Formula  Case  Functional  Remark  Smallest of the three pseudocubic lattice parameters [Å]  Intermediate pseudocubic lattice parameter [Å]  Long-axis lattice parameter of the pseudocubic cell [Å]
vacancy-compensated Ca-doped HfO2 (monoclinic, P21/c) with 6.25% Ca on cation sites and 3.12% vacancies on O sites  clamped to the polar phase's (111) plane at +2% biaxial strain, in its own lowest orientation, one quasi-random Hf30Ca2O62 cell  r2SCAN  not checked against measurements  4.986  5.147  5.305